[HSE06] Pb2ZrRuO6 in Fm-3m, at 8 GPa: calculated band gap = 0.0 eV
[PBE0@PBE] orthorhombic Sn₂GeSiO₈ in #65, -0.5% biaxial strain in the (010) plane: calculated band gap = 4.2 eV